First-principles data

PET-OMat-S (machine-learned potential) predicts that trigonal CdCl6SbTl (P312) has a bulk elastic modulus of 15 GPa.
DFT (PBEsol) predicts that tetragonal Pd3Si (I-4) has a bulk elastic modulus of 200 GPa.
SevenNet-0 (machine-learned potential) gives rhombohedral Co2Ni3Pt2 (R-3m) a bulk elastic modulus of 236 GPa.
SevenNet-l3i5 (machine-learned potential) predicts that rhombohedral O6TiV3 (R3) has a bulk elastic modulus of 163 GPa.